1. Ti$_{3}$VC$_{2}$P$_{2}$ (P3m1): HSE06 density of electronic states g(E) within roughly 0.4 eV on either side of the Fermi level 0.333 states/eV per atom
2. PbSnSTe (P2$_{1}$/m): TM (remark: doubtful) average electron effective mass 0.17 m_0
3. TiS$_{2}$I$_{2}$ (C2/m), 2D sheet, 3-layer stack: LDA ionization potential (IP) 6.0 eV
4. BeCN$_{2}$, slab model of the (100) surface, ~9 Å thick, indexed on the ordered crystal's axes: HSE06 calculated E$_{gap}$ 5.2 eV
5. (0 0 1)-oriented CrSbSe surface (P2$_{1}$3), 9.4-Å-thick slab: HSE06 calculated E$_{gap}$ 0.5 eV
6. (11-20)-oriented MnMoP$_{2}$ surface (P6$_{3}$/mmc), 8.0-Å-thick slab: PBEsol (remark: doubtful) vacuum work function 4.6 eV
7. (1 0 0)-oriented LaRu$_{2}$Si$_{2}$N surface (I4/mmm), 6.1-Å-thick slab: r²SCAN+SOC vacuum work function 4.2 eV
8. PdCu2Sn2 (P-6m2): rev-vdW-DF2 density of electronic states g(E) within roughly 0.4 eV on either side of the Fermi level 0.319 states/eV per atom
9. (0 1 0)-oriented magnesium orthogermanate surface (Pbam), 18.0-Å-thick slab: HSE06 nearest-neighbor distance averaged over all atoms 1.918 Å, height difference between the highest and lowest nuclei in the film 16.97 Å, closest atom–atom distance 1.819 Å
10. MgVRu2 (P4/mmm), (110) surface, 4.2 Å film: HSE06 vacuum work function 4.5 eV
11. Y$_{2}$Cu$_{2}$Te (P-6m2), point defect Ni$_{Cu}$ (site 2 of 2), 1-in-12 replacement: PBEsol+DMFT largest local d moment surviving at long times in the paramagnet 0.026 Bohr magnetons, largest unscreened (instantaneous) d-shell local moment 1.009 Bohr magnetons
12. chalcopyrite zinc silicon diarsenide, point defect Co$_{Si}$, 1-in-10 replacement: HSE06 (remark: doubtful) calculated widest DOS gap near the Fermi level E$_{F}$ 1.108 eV [experiment: undoped ZnSiAs2 (chalcopyrite, I-42d): band gap 1.7 eV (298 K)]
13. ZrFeRhGa (F-43m): MACE-MPA-0 (machine-learned potential) volume per atom 15 A^3/atom
14. Ti5MoC4Si2 (P3m1), Ga substituting for Si (next to 3 Mo and 3 Ti), 1 in 8: r²SCAN+SOC density of electronic states g(E) within roughly 0.4 eV on either side of the Fermi level 0.302 states/eV per atom
15. ZrAuIn (F-43m): optB88-vdW (remark: doubtful: it includes the strain energy of another functional's geometry) E$_{form}$ -0.5 eV/atom
16. Co4PtNi (Pmm2), (110) surface, 6.2 Å film: PBEsol density of electronic states g(E) within roughly 0.2 eV on either side of the Fermi level 1.180 states/eV per atom, near-E$_{F}$ spin polarization -72.03 %, largest atomic spin magnetic moment 1.837 Bohr magnetons
17. SrPt3P (C2/m), La substituting for Sr, 1 in 6: r2SCAN (remark: doubtful: the cells may differ in a second way, such as a distortion that only some of them made, so their differences needn't come from the stated change) density of electronic states g(E) within roughly 0.4 eV on either side of the Fermi level 0.365 states/eV per atom
18. (0 1 0)-oriented gadolinium disilicate surface (P2$_{1}$/c), 16.5-Å-thick slab: vdW-DF2 ionization potential (IP) 6.6 eV
19. VSnPtSe$_{6}$ (Cm), 2D sheet, 2-layer stack: rVV10 density of electronic states g(E) within roughly 0.2 eV on either side of the Fermi level 0.368 states/eV per atom, near-E$_{F}$ spin polarization 70.70 %, largest atomic spin magnetic moment 1.187 Bohr magnetons
20. ScIBr (P2$_{1}$/m): HSE06+D3(BJ) volume per atom 28 A^3/atom
21. CsSr$_{2}$O$_{6}$I (R3): r2SCAN G$_{VRH}$ 21.75 GPa, isotropic Young's modulus in the Voigt–Reuss–Hill (VRH) scheme 58.61 GPa, single-crystal elastic constant C11 106.1 GPa, single-crystal elastic constant C12 51.27 GPa, single-crystal elastic constant C13 48.71 GPa, single-crystal elastic constant C33 76.28 GPa
22. LaAg$_{3}$Al$_{2}$ (P6/mmm), point defect In$_{Al}$, 1-in-12 replacement: BLYP (remark: doubtful: it includes the strain energy of another functional's geometry) substitutional energy 0.6 eV
23. Hf$_{6}$GaBi$_{2}$ (P-62m), neutral point defect Hf$_{Bi}$, 27-atom simulation cell: HSE06 density of electronic states g(E) within roughly 0.4 eV on either side of the Fermi level 0.427 states/eV per atom
24. selenium disulphide (P1): evGW@r²SCAN calculated widest DOS gap near the Fermi level E$_{F}$ 3.279 eV, calculated HOMO-LUMO gap 3.279 eV